Calculated properties

Q: What does r2SCAN+rVV10 give for tellurium incorporated on the selenium sublattice in 2H-WSe₂?
A: The Bader charge of the Te atom in charge state 0 is -0.22 e.